r2SCAN meta-GGA run on BaIn3Ru (Pm-3m) finished: rigidity modulus = 33 GPa, Young's modulus (Y) = 85 GPa
r²SCAN+rVV10 run on (001) Al3CuN5P surface (P21) finished: surface energy γ = 2.35 J/m2
r²SCAN+rVV10 run on Br6Er3Tb (P2/m) finished: rigidity modulus = 17 GPa, Young's modulus (Y) = 42 GPa
derived from HSE06, and from the study of self-trapping (r²SCAN+rVV10, with the carrier's self-interaction removed), with any spin-orbit correction run on As4K12O17 (P1) finished: theoretical conduction band minimum relative to the small hole polaron level, with any spin-orbit correction to E_g = 2.13 eV